amorphous oxide with a metal composition of In:Ga:Zn = 3:1:2, random O atom, pristine structure by r2SCAN with a full core hole (remark: such values missed their lab check; a learned potential made the glass) -> spectral centroid E$_c$ of the O K-edge absorption over 528–548 eV at 1 eV broadening, calibrated using the measured ZnO peak and averaged over the 5 sites with 2 In + 1 Zn coordination 538.46 eV, spectral centroid E$_c$ of the O K-edge absorption over 528–548 eV at 1 eV broadening, calibrated using the measured ZnO peak and averaged over the 4 sites with 2 In + 2 Zn coordination 538.28 eV, 5-site mean of the normalised first moment M$_1$/M$_0$ of the O K-edge XAS for absorbers bonded to 3 In (528–548 eV integration window, 1 eV broadening, calibrated against the measured ZnO peak) 538.37 eV, spectral centroid E$_c$ of the O K-edge absorption over 528–548 eV at 1 eV broadening, calibrated using the measured ZnO peak and averaged over the 3 sites with 3 In + 1 Ga coordination 538.44 eV, spectral centroid E$_c$ of the O K-edge absorption over 528–548 eV at 1 eV broadening, calibrated using the measured ZnO peak and averaged over the 11 sites with 3 In + 1 Zn coordination 538.29 eV, site-averaged O K-edge XANES centroid for O coordinated by 1 In + 1 Ga + 1 Zn (7 sites, range 528–548 eV, broadening 1 eV, aligned to the experimental ZnO peak) 538.42 eV